{"formula": "Al₂GaIn₃P₆", "sg": "Cm, monoclinic", "xc": "PBEsol", "low-frequency dielectric constant": 12.6}
{"formula": "Cs2GeCl4Br2", "sg": "I4/mmm", "xc": "PBEsol", "low-frequency dielectric constant": 6.1}
{"formula": "ordered AlP₀.₂Sb₀.₆As₀.₂", "sg": "Cm, monoclinic", "xc": "PBEsol", "remark": "doubtful", "low-frequency dielectric constant": 12.9}
{"formula": "Lu₄O₃S₅", "sg": "Cm, monoclinic", "xc": "PBEsol", "low-frequency dielectric constant": 15.0}
{"formula": "C₃N₆Y₂", "sg": "C2/m, monoclinic", "xc": "PBEsol", "low-frequency dielectric constant": 11.1}
{"formula": "trirutile zinc tantalate", "xc": "PBEsol", "low-frequency dielectric constant": 37.1, "measured": "ZnTa2O6 (Pbcn): static permittivity 38 (ceramic, microwave frequency)"}
{"formula": "ordered In₀.₂Ga₀.₄Al₀.₄P", "sg": "I4̄m2, tetragonal", "xc": "r2SCAN+D3(BJ)-ATM", "low-frequency dielectric constant": 10.8}
{"formula": "Cl₆GeNa₂Pb", "sg": "R3, rhombohedral", "xc": "PBEsol", "remark": "doubtful", "low-frequency dielectric constant": 27.9}
{"formula": "Y6TaNbO14", "sg": "C2", "xc": "PBEsol", "low-frequency dielectric constant": 24.5}
{"formula": "Na2LiRhH6", "sg": "Fm-3m", "xc": "PBEsol", "low-frequency dielectric constant": 10.8}
{"formula": "Mg₃O₆W", "sg": "R3̄, rhombohedral", "xc": "PBEsol", "low-frequency dielectric constant": 20.7}
{"formula": "KNa2VSe4", "sg": "I-42m", "xc": "PBEsol", "remark": "doubtful", "low-frequency dielectric constant": 11.7}